transition-state theory on r²SCAN+rVV10 predicts that the reaction HfCp(NMe2)3 → Hf(C5H5)(NMe2)2* + NMe2* (HfCp(NMe2)3 = (cyclopentadienyl)tris(dimethylamido)hafnium) on amorphous HfO₂ surface with 6.7 F atoms per nm² (1.19 nm² surface unit cell, gas-phase pressure of 10 Pa) (remark: this method missed its lab check on sticking probabilities; a higher saddle may lie on the way; no saddle was found; one patch of a glass that a learned potential made; the slab has a lower form) has a log10 of the forward rate per site in s⁻¹, ignoring the reverse reaction (250 °C) of 4.1.

transition-state theory on rev-vdW-DF2//r²SCAN+rVV10 predicts that Mo(CO)6 adsorbed on a full inhibitor layer of methanesulfonic acid (bound by MeSO3H → CH3SO3* + ½ H2; 5.6 per nm²) on clean TiN (100) facet (1.78 nm² surface unit cell, gas-phase pressure of 10 Pa) (remark: not checked against measurements; with estimated vibrations) has a log10 of the equilibrium fractional coverage by the intact molecule, ignoring reactions (250 °C) of -10.6.

r²SCAN+rVV10 predicts that the reaction MoCl5 → MoCl4* + Cl* at a full inhibitor layer of (dimethylamino)trimethylsilane (bound by SiMe3(NMe2) → SiC5H14N* + ½ H2; 2.2 per nm²), less one molecule per cell, on bare Ru(10-10) (0.92 nm² cell) (remark: r2SCAN+rVV10's magnetism here may be an artefact) has a reacting Mo-Cl distance at the transition state of 2.79 Å, a reacting Mo-Ru distance at the transition state of 2.70 Å and a reacting Cl-Ru distance at the transition state of 2.39 Å.

transition-state theory on rev-vdW-DF2//r²SCAN+rVV10 predicts that tricarbonyl(cycloheptatriene)molybdenum adsorbed on a full inhibitor layer of aniline (bound by aniline → C6H6N* + ½ H2; 2.7 per nm²) on bare (110) face of tungsten (1.48 nm² surface unit cell, gas-phase pressure of 10 Pa) (remark: not checked against measurements; with estimated vibrations) has a log10 of the equilibrium fractional coverage by the intact molecule, ignoring reactions (250 °C) of -8.6.

transition-state theory on r²SCAN+rVV10 gives (cyclopentadienyl)tris(dimethylamido)hafnium adsorbed on α-cristobalite SiO₂(101) slab terminated with NH₂ at 4.9 groups/nm² (in-plane cell area 1.63 nm²) (remark: not checked against measurements; the slab has a lower form; the surface is metastable, as it has a lower form) a Arrhenius activation energy of molecular desorption (250 °C) of 0.79 eV, a log10 of the prefactor of molecular desorption in s⁻¹ (250 °C) of 18.8, a log10 of the rate constant of molecular desorption in s⁻¹ (150 °C) of 9.4, a log10 of the rate constant of molecular desorption in s⁻¹ (250 °C) of 11.2 and a log10 of the rate constant of molecular desorption in s⁻¹ (350 °C) of 12.4.

rev-vdW-DF2//r²SCAN+rVV10 gives the reaction Ru(PhEt)(Et-chd) → RuC8H12* + C8H10* (Ru(PhEt)(Et-chd) = (1-ethyl-1,4-cyclohexadiene)(ethylbenzene)ruthenium) on bare (111) face of copper (in-plane cell area 1.48 nm²) (remark: r2SCAN+rVV10 missed its lab check on barriers; an approximate top, which may be no true saddle) an activation barrier (from the adsorbed state) of 0.90 eV and a transition-state energy (relative to the separated reactants) of -0.03 eV.